Computed values

Q: What does HISS give for the (100) surface of Sn2Te5 (space group C2/m) (11.7 Å film)?
A: The theoretical E_gap is 1.53 eV.

Q: What does MACE-MPA-0 (machine-learned potential) give for FeNi5W2 (space group I4/mmm)?
A: The shear modulus (VRH average) is 90.53 GPa, the polycrystalline Young's modulus (Hill) is 240.3 GPa, the largest normal-mode wavenumber at the simulation cell's Brillouin-zone center is 258.6 1/cm, the Poisson's ratio (Hill) is 0.327, the polycrystalline longitudinal sound velocity is 5.315 km s⁻¹ and the aggregate shear-wave velocity V_S is 2.695 km s⁻¹.